Simulation summary

compound & symmetry & system & method & result \\
\hline
Sn4Si3C & P3m1 & - & PBEsol & lowest ω_opt(Γ) (< 0 if imaginary) 41.84 cm⁻¹ \\
SnZn2SiAs4 & I-42m & - & PBEsol & stiffness matrix element C44 48.22 GPa; Hill-averaged Poisson ratio 0.272; polycrystalline P-wave velocity 4.742 km s⁻¹; transverse sound velocity vt of the polycrystalline aggregate 2.655 km s⁻¹; Debye characteristic temperature from elastic data 309.4 K \\
NiAl4Ge & P4/mmm & - & LDA & N(E) within ~0.2 eV of EF 0.311 states/eV per atom \\
stannite ZnCu2GeS4 & - & +1.6% axial strain in the [001] direction & PBEsol & lowest ω_opt(Γ) (< 0 if imaginary) 81.36 cm⁻¹ \\